Simulation summary

Q: What does DFT-r2SCAN give for Br5 Cl1 Na2 Ru1 [No. 107]?
A: The maximum site-projected spin moment is 1.432 μB.

Q: What does DFT (LDA) give for Mg2 Sc2 Zr1 [No. 139] (remark: doubtful: it includes the strain energy of another functional's geometry)?
A: The formation enthalpy is -0.04 eV atom⁻¹.

Task: estimate the DFT-r2SCAN result for CaAuZn2Pb [I4mm].
Answer: mean atomic volume 22.2 Å^3/atom

Q: What does DFT-r2SCAN give for Ge3Se5O [P1]?
A: The mean atomic volume is 25.5 Å^3/atom.

Q: What does HSEsol give for Co1 In2 Ir3 Zr2 [No. 21] (under biaxial strain of +2% in the (010) plane)?
A: The density of states within about 0.2 eV of the Fermi energy is 0.206 states/eV per atom, the strain energy is 11.97 meV/atom and the half-trace of the in-plane stress tensor (compression negative) is 5.773 GPa.

Task: estimate the PET-OMat-S (machine-learned potential) result for Ge1 Nb2 Sb2 Si1 [No. 115].
Answer: lowest ω_opt(Γ) (< 0 if imaginary) 105.2 cm⁻¹

Task: estimate the RPA@r2SCAN result for Cu3Au-type Pt₃Pb.
Answer: formation enthalpy -0.16 eV atom⁻¹

Task: estimate the DFT-r2SCAN result for Hf1 N2 S1 Ti1 [No. 107] (under biaxial strain of +1% in the (001) plane).
Answer: mean atomic volume 18.5 Å^3/atom

Q: What does DFT (LDA) give for Ge1 Ru3 Si1 Zn1 [No. 139] (remark: doubtful: it includes the strain energy of another functional's geometry)?
A: The formation enthalpy is -0.32 eV atom⁻¹.

Task: estimate the DFT-r2SCAN result for Au1 Ru1 V1 Zn1 [No. 216].
Answer: net spin moment 0.49 μB per atom

Task: estimate the BEEF-vdW result for Sc4Zr [I4/m].
Answer: formation enthalpy 0.03 eV atom⁻¹

Task: estimate the DFT-HSE06 result for As1 Cu1 S1 [No. 164] (in the unit cell of CuAsSe).
Answer: calculated bandgap 0.00 eV